Calculated properties

Cs2Rb2Mg4Sb3As [#107] by hybrid DFT (HSE06) → m_e* 0.22 m_e
PbCd3SeTe3 [Pmm2], +1% biaxial strain in the (001) plane, other dimensions held by hybrid DFT (HSE06) (remark: doubtful) → m_e* 0.27 m_e
wolframite-type gallium tantalate, +3% (001) biaxial strain by DFT (r2SCAN) → m_e* 0.93 m_e
C10H12P2O4 [#2], under 0.5 GPa by HSE06+D3 → m_e* 1.44 m_e
SrHOF [#186] by mBJ → m_e* 0.61 m_e
B5PAs3Sb [#160], +1% biaxial strain in (0001), no Poisson relaxation by DFT (PBEsol) → m_e* 0.33 m_e
LiAgScAlSe4 [#39] by AK13 (remark: doubtful) → m_e* 0.69 m_e
Ga4Al3As7 [#146], under 2 GPa by DFT (r2SCAN) → m_e* 0.35 m_e
tetrafluorosilane [#15], in the GeF4 lattice by rVV10 → m_e* 0.63 m_e
Mg2HgZnS4 [I-42m], +1.5% shear strain between [100] and [001] by GLLB-SC → m_e* 0.24 m_e
gallium(III) nitride [#160], in the AlN lattice by DFT (r2SCAN) → m_e* 0.21 m_e; vs experiment: unstrained GaN (phase not stated): electron mass = 0.2 m_e (isotropic, conduction band minimum)
Pb5SnS3Te3 [#156], uniaxial strain ε = +1.2% along [0001] by DFT (r2SCAN) → m_e* 0.16 m_e